Calculated properties

La2NiN [Cmcm], (111) facet, no spin / r²SCAN / work function 2.38 eV
La5Cu3GaSi4BrF [R3m] / r²SCAN+rVV10 / magnetic moment 0.00 μB per atom